DFT results

compound & symmetry & method & result \\
\hline
SrCa8As6 & R-3 & r²SCAN+rVV10 & avg. Bader charge (Sr) 1.41 e; avg. Bader charge (Ca) 1.40 e; avg. Bader charge (As) -2.10 e \\
RbHTeOF4 & C2/c & r²SCAN shifted to the HSE06 gap & refractive index at 589 nm for light polarized almost perpendicular to the bc plane 1.54; refractive index along the b axis at 589 nm 1.57; n (λ = 589 nm, E at 5° to c) 1.58 \\
KPbYBr6 & P-31c & r²SCAN+rVV10 & energy above the convex hull 25 meV/atom; cohesive energy per atom 3.66 eV atom⁻¹; crystallographic density Dx 4.11 g/cm³; ΔEf with SOC -1.703 eV atom⁻¹ \\
Ge4As2Te7 & R-3m & r²SCAN+rVV10 shifted to the HSE06 gap & ordinary refractive index at 589 nm 4.01; c-axis refractive index at 589 nm 4.26 \\